DFT results

Compound  Symmetry  Case  Theory  Result
CaY$_{3}$MgInSe$_{8}$  Pmn2$_{1}$  -  r2SCAN+rVV10  formation energy -1.82 eV/atom
OsRh$_{2}$Ir$_{3}$  Cmmm  -  r2SCAN meta-GGA  density 19.23 g/cm³; energy above competing phases 7 meV/atom; cohesive energy 6.74 eV/atom; states at Fermi level 0.80 per eV per atom
RbBe$_{2}$I$_{5}$  P31m  -  r2SCAN+rVV10  volume 35.3 Å³/atom
In$_{4}$AsP$_{3}$  Pmn2$_{1}$  -  HSE06 hybrid DFT  calculated least direct gap 1.22 eV; calculated band gap with spin-orbit coupling 1.16 eV
SrCaBN$_{2}$H  Pnma  -  r2SCAN meta-GGA  electronic permittivity by r2SCAN 3.79
PdGa$_{2}$  Im$\bar{3}$m  $\mathrm{v_{Pd}}$ (q = 0) defect, Pd-rich chemical potentials  r2SCAN meta-GGA  formation energy -0.24 eV
CsInS$_{2}$  C2/c  -  HSE06 hybrid DFT  calculated band gap 3.36 eV
orthorhombic Ba$_{2}$In$_{2}$O$_{5}$  -  -  r2SCAN+U  magnetic moment 0.00 μB/atom
Ca$_{3}$Mg$_{45}$N$_{32}$  R3  -  r2SCANh  magnetic moment 0.00 μB/atom
Y2Zr5O13  P1  O vacancy  the study of a defect (r2SCAN, against HSE06's band edges)  mid-gap formation energy of an O vacancy at the oxygen-poor limit -3.51 eV
K6Ba2SrTe6  R-3  -  r2SCAN+rVV10  density 3.59 g/cm³; energy above competing phases 61 meV/atom; cohesive energy 3.29 eV/atom
SiTe$_{2}$  R3  -  r2SCAN+rVV10, harmonic  lowest optical phonon at Γ (negative if imaginary) by r2SCAN 43 cm⁻¹; highest phonon at Γ without the LO shift by r2SCAN 381 cm⁻¹; lowest phonon among the waves that double the cell (negative if imaginary) by r2SCAN 19 cm⁻¹; top of the phonon spectrum by r2SCAN 396 cm⁻¹; mean phonon frequency by r2SCAN 169 cm⁻¹; ratio of the lowest phonon gap's upper edge to its lower (1 if there is no gap) by r2SCAN 1.29